formula  symmetry  case  theory  result
Li2Mn9GeO12  P3m1  -  r2SCAN+U  density 4.21 g/cm^3; energy above the convex hull of competing phases 94 meV atom⁻¹
LiCaNdF6  P3  -  DFT (r2SCAN)  V/N 12 Å^3/atom
Cu5FeSc6O13  P-6m2  -  r2SCAN+U  stabilisation energy of spiral magnetic order with respect to the lowest-energy collinear order 16.0 meV per magnetic atom; magnitude of the spin-spiral wave vector q 742 ° per nm
ScRuMoO6  Pc  -  DFT (r2SCAN)  largest local moment 0.60 Bohr magnetons; μ0M 0.00 T; energy by which FM order is favored over the best competing order -1 meV per magnetic atom
Fe2CoPd  Fm-3m  -  DFT (r2SCAN)  net magnetization 2.1 Bohr magnetons per atom
SrV4O10  P-1  -  PBEsol+DMFT at 600 K  share of the density of states projected onto magnetic ions at the poorer gap edge in dynamical mean-field theory (0 if there is no gap or a wide band sets it) 49 %
Tl2Se2O7  P1  (1-10) surface  DFT (r2SCAN)  surface formation energy 0.1 J m-2
Sr3Sc3Sb4  Cm  -  DFT (r2SCAN)  formation energy per atom -1.0 eV per atom